First-principles data

* LuNi4Au [F-43m], (100) surface, ending in half a plane of Au over 2 Ni: r2SCAN meta-GGA outer atoms move out from slab middle (Au) -0.22 Å
* Al₃YCl₁₂ (10-10) surface [P3₁12, No. 151], terminated by 2 Cl over 2 Al, 4 Cl, 2 Cl, Y (out of YCl₂) and 4 Cl, from the bulk band edges: r²SCAN+rVV10 electron affinity 4.33 eV
* baddeleyite (zirconia), Ti(Zr)-Ga(Zr) associate: PBE0 binding energy (positive if they attract) (Ga_Zr(0) + Ti_Zr(0) → Ga_Zr–Ti_Zr(0)) 0.18 eV, binding energy (positive if they attract) (Ga_Zr(-1) + Ti_Zr(0) → Ga_Zr–Ti_Zr(-1)) 0.14 eV, binding energy (positive if they attract) (Ga_Zr(-1) + Ti_Zr(-1) → Ga_Zr–Ti_Zr(-2)) -0.10 eV, binding energy (positive if they attract) (Ga_Zr(-1) + Ti_Zr(-2) → Ga_Zr–Ti_Zr(-3)) -0.16 eV
* tricalcium tungstate (Ca₃WO₆) [R-3, No. 148], Nb(W) defect, site 3b at 0 0 0.5: HSE06 hybrid DFT (remark: further charges may be stable) transition level above valence band (+1/-1) 1.18 eV, transition level below conduction band (+1/-1) 3.69 eV
* ZrSc₃Sb₄ (110) surface [Cmmm, No. 65], terminated by a half-occupied layer of Sc over 2 Sb: r²SCAN+rVV10 surface energy 1.49 J/m²
* Sn4Te5 [P-3m1]: r²SCAN+rVV10 exfoliation energy 21.1 meV/Å², exfoliation energy 38 meV/atom, layer states at Fermi level 0.37 per eV per atom, layer work function 5.01 eV, layer thickness between outermost nuclei 14.79 Å
* wurtzite BeO [P63mc], V on Be's site: HSE06 hybrid DFT transition level above valence band (0/-1) 7.46 eV, transition level below conduction band (0/-1) 2.11 eV, transition level above valence band (-1/-2) 9.07 eV, transition level below conduction band (-1/-2) 0.51 eV, transition level above valence band (-2/-3) 9.08 eV, transition level below conduction band (-2/-3) 0.49 eV
* SrNi2As2 [I4/mmm], (001) surface, ending in As over 2 Ni: r2SCAN meta-GGA work function 4.79 eV
* alpha-nickel molybdate: r²SCAN+U formation energy -1.74 eV per atom; vs expt.: formation enthalpy -251.3 kcal/mol (298 K)
* AlZnSr₂ [R3m, No. 160]: r²SCAN+rVV10 exfoliation energy 38.4 meV/Å², exfoliation energy 167 meV/atom, layer states at Fermi level 0.64 per eV per atom, layer work function 2.61 eV, layer net moment 0.40 μB per formula unit
* W0.75V0.25 [Im-3m], random alloy: r2SCAN meta-GGA volume 15.2 Å³ per atom
* hafnium oxysulfide (HfOS) [P2₁3, No. 198], V(O) defect, in the growth that favours it most: r²SCAN with HSE06 band edges (remark: further charges may be stable) formation energy with Fermi level at valence band top (charge +2) -3.00 eV, formation energy with Fermi level at valence band top (charge +1) -1.12 eV, formation energy with Fermi level at valence band top (charge 0) 1.28 eV
* Y4GeTe4 [C2/m], F on Te's site, site 4i at 0.4 0 0.6, in the growth that favours it most: r²SCAN+rVV10 with HSE06 band edges formation energy with Fermi level in mid gap 0.92 eV
* CrTlTe₂ (0001) surface [P-3m1, No. 164], terminated by a half-occupied layer of Tl over Te: r²SCAN+rVV10 work function 3.39 eV
* EuNO₅H₂ [P2₁, No. 4]: HSE06 hybrid DFT theoretical layer band gap 3.33 eV
* Zr₃HfO₈ (112) surface [P-1, No. 2], terminated by 2 O over 2 O and 2 O, from the bulk band edges: r2SCAN meta-GGA electron affinity 2.91 eV
* La₃ONS₂ [C2/m, No. 12], N(S) defect, site 4i at 0.21 0 0.16: r²SCAN with HSE06 band edges (remark: further charges may be stable) emission width at 300 K (electron capture at charge 0) 0.47 eV
* ZrCu2Zn [Fm-3m], (110) surface, ending in ZrCu2Zn over ZrCu2Zn: r2SCAN meta-GGA work function 3.99 eV
* CuBSe2 [Pna21], F on Se's site, site 4a at 0.11 0.14 0.61, in the growth that favours it most: r²SCAN with HSE06 band edges formation energy with Fermi level in mid gap 2.19 eV
* GaMg₂AgS₄ [I-42m, No. 121], Mg(Ag) defect: HSE06 hybrid DFT (remark: further charges may be stable) transition level above valence band (+1/0) 3.20 eV, transition level below conduction band (+1/0) 0.06 eV
* InLaSrO₄ [Pca2₁, No. 29], self-trapped hole: r2SCAN meta-GGA trapping energy 0.48 eV, level above valence band 1.66 eV, distortion energy 1.18 eV
* CaSrSe₂ [P4/nmm, No. 129], La(Ca) defect: r²SCAN+rVV10 with HSE06 band edges (remark: further charges may be stable) transition level above valence band (+1/0) 2.95 eV, transition level below conduction band (+1/0) 0.04 eV
* AgYSe₂ (001) surface [P2₁2₁2₁, No. 19], terminated by Se over YAg, Se and Se, from the bulk band edges: r2SCAN meta-GGA electron affinity 4.36 eV
* wolframite-type InVO4 [P2/c], F on O's site, site 4g at 0.29 0.4 0.04: r²SCAN with HSE06 band edges (remark: further charges may be stable) unpaired electrons (charge +1) 0.00, unpaired electrons (charge 0) 1